DFT results

## FeCrY2 in R3m
DFT (LDA) results
mean density of states in a window of roughly ±0.4 eV centred on E_F: 1.200 states/eV per atom

## La6Sn2NO in Fm-3m, As substituting for N, 1 in 4
hybrid DFT (HSE06) results
mean density of states in a window of roughly ±0.4 eV centred on E_F: 0.629 states/eV per atom

## Sc6Mn3Al2GaC3 in C2/m
DFT (PBEsol) results
mean density of states in a window of roughly ±0.4 eV centred on E_F: 0.447 states/eV per atom
mixing energy relative to Sc2MnGaC and Sc2MnAlC in the P4/mmm structure: -1.192 meV/atom

## PtScMg in Pnma
v2-sregTM results
mean density of states in a window of roughly ±0.4 eV centred on E_F: 0.625 states/eV per atom

## PdBaP in P213, Pd_P⁰ defect, 24-atom cell
DFT (r2SCAN) results
mean density of states in a window of roughly ±0.4 eV centred on E_F: 0.410 states/eV per atom

## La4Sn3PbO4 in I4mm
DFT (PBEsol) results
remark: doubtful
mean density of states in a window of roughly ±0.4 eV centred on E_F: 0.268 states/eV per atom

## Ag3ScCa2 in P4/mmm, V_Ag⁰ defect (13-fold site), 24-atom cell
HISS results
mean density of states in a window of roughly ±0.4 eV centred on E_F: 0.605 states/eV per atom

## AuAgNb10 in C2/m
DFT (r2SCAN) results
mean density of states in a window of roughly ±0.4 eV centred on E_F: 0.906 states/eV per atom
mixing energy relative to Nb5Ag and Nb5Au in the Cmmm structure: -3.192 meV/atom

## Ga2ZrMg in P4/mmm, Mg_Ga⁰ defect, 32-atom cell
r²SCAN+SOC results
mean density of states in a window of roughly ±0.4 eV centred on E_F: 0.292 states/eV per atom

## In2Ni6C in Fm-3m, V_In⁰ defect, 36-atom cell
optB88-vdW results
mean density of states in a window of roughly ±0.4 eV centred on E_F: 0.502 states/eV per atom

## CoTaSi in Pnma, Ti_Ta defect, 1 in 8
HSEsol results
mean density of states in a window of roughly ±0.4 eV centred on E_F: 0.253 states/eV per atom

## Sn2NbS3Se3 in P3m1
r²SCAN+rVV10 results
mean density of states in a window of roughly ±0.4 eV centred on E_F: 0.230 states/eV per atom

## hexagonal SnPt
DFT (r2SCAN) results
mean density of states in a window of roughly ±0.4 eV centred on E_F: 0.362 states/eV per atom

## Ag2PtY in I4/mmm, V_Ag⁰ defect, 36-atom cell
DFT (PBEsol) results
mean density of states in a window of roughly ±0.4 eV centred on E_F: 0.302 states/eV per atom

## WC-type ruthenium monoboride
hybrid DFT (HSE06) results
mean density of states in a window of roughly ±0.4 eV centred on E_F: 0.215 states/eV per atom

## ZnZr2Si in C2
SOGGA results
mean density of states in a window of roughly ±0.4 eV centred on E_F: 0.664 states/eV per atom